| compound | space group | case | method | remark | result |
|---|---|---|---|---|---|
| CaRh2GaGe | I4mm | (100) surface, 4.2 Å film | SG4 | doubtful: it includes the strain energy of another functional's geometry | surface energy per unit area 1.61 J/m² |
| W₃Ta₁₃ | Amm2, No. 38 | neutral Ta vacancy (site 3 of 7), Ta-rich limit, 32-atom supercell | r2SCAN+D3(BJ)-ATM | doubtful: it includes the strain energy of another functional's geometry | defect formation enthalpy ΔHf 3.84 eV |
| Sc₅SbSe₅(1 0 0) slab | C2/m, No. 12 | t_film = 17.3 Å | DFT-r2SCAN | - | density of states within about 0.2 eV of the Fermi energy 0.408 states/eV per atom |
| AgYCa₂ | P4mm, No. 99 | - | r2SCAN+SOC | doubtful: it includes the strain energy of another functional's geometry | ΔEf -0.12 eV atom⁻¹ |